DFT results

When a freestanding (010)-oriented HfO$_2$ thin film 4 cation layers thick, cut from the ferroelectric orthorhombic Pca2_1 phase (polar axis c, with 2 × (O replaced by 2 F) on each face per 26 Å² cell) is calculated with HSE06 on r2SCAN+rVV10 geometries (remark: not checked against measurements; it may have no barrier to the lower form; only metastable), the surface energy σ (mean of both faces, relative to the crystal and free HF and H2O at 0 K) is -0.84 J m-2, the excess energy over the bulk monoclinic (P21/c) polymorph and free HF and H$_2$O molecules at 0 K is -274.3 meV per cation, the formation energy of the F-substituted slab from the clean slab and HF with loss of H$_2$O, per O replaced by 2 F (negative if favourable) is -2.264 eV, the magnitude of the vacuum-level offset between the two faces is 2.46 eV and the ionisation energy minus that of the adsorbate-free film (taken from the bulk valence band edge, mean of both sides) is 1.20 eV.
We ran LDA on r2SCAN+rVV10 geometries on a slab model of the monoclinic Hf$_{0.5}$Zr$_{0.5}$O$_2$ (001) surface (P21/c, free-standing, 6 cation layers) (Hf and Zr in alternate planes, with 2 H2O taken up on each face per 27 Å² cell) (remark: the same calculation in r2SCAN+rVV10 missed its lab check) and found that its surface energy σ (mean of both faces, relative to the crystal and free H2O at 0 K) is -0.40 J m-2 and its [E(slab + n H$_2$O) − E(bare slab) − n E(H$_2$O)]/n is -1.912 eV.
We ran one-shot HSE06 on r2SCAN+rVV10 orbitals and geometries on an unsupported 5-cation-layer ZrO$_2$ (101) slab cleaved from the tetragonal P42/nmc phase (indexed on a 3.6 × 3.6 × 5.2 Å cell, with 3 HCl taken up on each face per 45 Å² cell) (remark: not checked against measurements) and found that its surface energy σ (mean of both faces, relative to the crystal and free HCl at 0 K) is -0.14 J m-2, its energy with respect to the bulk monoclinic (P21/c) phase and isolated HCl at 0 K is 55.6 meV per cation, its energy of the parent bulk crystal relative to the bulk monoclinic (P21/c) phase is 96.6 meV per cation and its [E(slab + n HCl) − E(bare slab) − n E(HCl)]/n is -1.234 eV.